bare (110)-oriented copper surface, surface Cu atom (bonded to 12 Cu; 2.5 Å below the surface's top heavy atom; one of 12 alike) / r²SCAN+rVV10 / smallest bonded Cu–Cu distance: 2.45 angstrom / upper end of the Cu–Cu bond-length range: 2.55 angstrom